First-principles data

Within transition-state theory on optB88-vdW//r2SCAN+rVV10, the reaction [C4H9S]* + Ta(NMe2)5 → NMe2* + [C4H9S]Ta(NMe2)4 (Ta(NMe2)5 = pentakis(dimethylamido)tantalum) at a full inhibitor layer of butanethiol (bound by BuSH → C4H9S* + ½ H2; 5.7 per nm²), less one molecule per cell, on bare ruthenium(0001) (surface cell area 1.57 nm², p = 10 Pa) (remark: not checked against measurements; a structure isn't fully relaxed; an inhibitor lifts off the surface, over an unknown barrier; from a constrained structure, not a true saddle; the final products' energy is unknown; with estimated vibrations) is found to have a log10 of the net rate per site in s⁻¹, ignoring competing reactions (150 °C) of -67.0, a log10 of the net rate per site in s⁻¹, ignoring competing reactions (250 °C) of -55.5 and a log10 of the net rate per site in s⁻¹, ignoring competing reactions (350 °C) of -47.7. Within PBE0-D3(BJ)//ωB97X-D3(BJ), the gas-phase ion-pair formation e⁻ + IrH(CO)2 → Ir(CO)2⁺ + H⁻ + e⁻ (remark: not checked against measurements; a ground state's spin is unsure) is found to have a thermochemical threshold energy at 0 K of 10.63 eV. the tetragonal polymorph of HfO₂ (P42/nmc) with cerium replacing 6.25% of the host cations (on a (111) polar-phase template at -3% epitaxial strain, in its own energetically favored orientation, one Hf₃₀Ce₂O₆₄ quasirandom configuration) was studied in HSE06 on r2SCAN+rVV10 geometries (remark: not checked against measurements; the tetragonal cell is distorted, and is tetragonal only on average), where its calculated band gap (counting any defect levels) equals 4.01 eV. The point defect Hᵢ in Au (gold) (space group Fm3̄m) was studied in LAK + defect scattering theory, where its residual resistivity in the dilute limit equals 1.81 μΩ cm per at.%. Within optB88-vdW//rev-vdW-DF2, Ir(MeCp) adsorbed on Ir(111) precovered with 5.0 O per nm² (supercell area of 1.61 nm²) (remark: the same calculation in rev-vdW-DF2 missed its lab check on clean surfaces; the clean surface's cell may differ in width) is found to have a change in adsorption energy from the clean surface (positive if weaker) of 0.07 eV. Within ωB97M(2)//PBE0-D3(BJ), the gas-phase reaction Mg(OiPr)2 → MgH(OiPr) + Me2CO (remark: not checked against measurements) is found to have a reaction enthalpy at 298 K of 150.7 kJ/mol. Within rev-vdW-DF2, Al(N(CH3)2)2(EtCp) adsorbed on Al-terminated RuAl(100) is found to have a shortest bond from adsorbate Al to surface Al of 2.42 Å, a shortest bond from adsorbate Al to surface Ru of 2.60 Å, a shortest bond from adsorbate C to surface Al of 2.10 Å, a shortest bond from adsorbate N to surface Al of 2.11 Å, a longest C-C bond length within the adsorbate of 1.59 Å and a Al-C bond length within the adsorbate of 2.35 Å. An In atom (with a share of the trapped electrons; neighbours O at 2.26, 2.32, 2.47 and 2.51 Å; nearest metal Ga at 3.12 Å; 3.08 Å from the defect) at interstitial H (charge -1; as a hydroxyl; nearest metals Zn at 2.4 Å, In at 2.5 Å, In at 2.6 Å, In at 2.9 Å and In at 3.1 Å) in In-Ga-Zn oxide (amorphous, 5:1:3 metal atomic ratio) was studied in r²SCAN (remark: a learned potential made the glass; it may ionize in a larger cell; metals trap two of the electrons, and in HSE06 such forms are almost never as stable as charge +1; includes a lasting rearrangement of the glass), where its gain of s electrons in the atom's sphere (relative to the same atom without the defect) equals 0.26. an adlayer of CO on Si-terminated HfSi(210) (axes b < c < a) (1.07 nm² cell) was studied in harmonic free energies on optB88-vdW//rev-vdW-DF2 (remark: not checked against measurements; rough, and ignores reactions), where its equilibrium coverage (200 °C, under 10 Pa of CO) equals 5.6 per nm², its equilibrium coverage (300 °C, under 10 Pa of CO) equals 5.6 per nm² and its equilibrium coverage (400 °C, under 10 Pa of CO) equals 0.0 per nm². Cu on C's site in C (space group Fd-3m) (charge -2, spin 1/2, about Cs symmetry, nucleus: C with 3 C at 1.48 to 1.50 Å and 1 Cu at 1.78 Å, 1.78 Å from the atom with the most spin, mean of 2 alike) was studied in PBEsol on HSE06 geometries, where its isotropic ¹³C hyperfine coupling a equals 4.28 MHz, its axial ¹³C hyperfine coupling b (A∥ = a + 2b) equals 8.38 MHz and its net spin on the atom (in its Voronoi cell) equals 0.064 electrons. Within harmonic transition-state theory on optB88-vdW//rev-vdW-DF2, cyclo[C(CHCH)CHCHCHCH]* → cyclo[C(CCH)CHCHCHCH]* + H* on Al/Co-terminated CoAl(110) (remark: the same calculation in rev-vdW-DF2 missed its lab check on barriers) is found to have a log10 of the forward rate constant in s⁻¹ (200 °C) of 6.0, a log10 of the forward rate constant in s⁻¹ (300 °C) of 7.2, a log10 of the forward rate constant in s⁻¹ (400 °C) of 8.1 and a log10 of the backward rate constant in s⁻¹ (300 °C, per site at unit coverages) of 3.5. the conversion of adsorbed CH₂CN and adsorbed oxygen into adsorbed CHCN and adsorbed OH on Co(0001) was studied in RPBE//rev-vdW-DF2, where its activation barrier from the separately adsorbed reactants equals 1.27 eV. Within rev-vdW-DF2, the reaction chd* → cyclo[CH2CHCHCHCHCH]* + H* on Si-terminated TiSi(210) (axes b < c < a) (chd: 1,3-cyclohexadiene) (remark: this method missed its lab check) is found to have an activation barrier from the adsorbed reactant of 0.56 eV and an energy of the transition state relative to the gas-phase reactant of -0.67 eV. Within r2SCAN+rVV10, polar orthorhombic (Pca21) ZrO₂ with Ge on 9.38% of the cation sites (zero external stress, one Zr₂₉Ge₃O₆₄ SQS supercell, one domain, index 1 for the long axis and 3 for the polar axis, pointing along P relative to fluorite) (remark: not checked against measurements; the polar phase is strongly distorted) is found to have an elastic constant C11 of 287 GPa, an elastic constant C22 of 372 GPa, an elastic constant C33 of 387 GPa, an elastic constant C23 of 136 GPa, an elastic constant C13 of 100 GPa and an elastic constant C12 of 121 GPa. Within r²SCAN, Li at an Ta site in a-Ta₃₆Si₁₄N₅₀ (arithmetic mean over sites) (remark: not checked against measurements; a learned potential made the glass; only 1 site gave a value) is found to have a substitution energy (against bulk Li and bulk Ta) of -0.47 eV. The point defect Cr_Ti in anatase titanium(IV) oxide (space group I4₁/amd) was studied in DD-RSH-CAM (remark: a charge may not be stable; this method missed its lab check on levels), where its zero phonon line (electron capture at charge 0) equals 3.03 eV, its relaxation energy (electron capture at charge 0) equals 1.19 eV, its mean phonon energy (electron capture at charge 0) equals 88 meV, its lower bound on the Huang Rhys factor (electron capture at charge 0) equals 13.5, its classical barrier to nonradiative capture (electron capture at charge 0) equals 0.71 eV and its emission peak if radiative (electron capture at charge 0) equals 1.84 eV.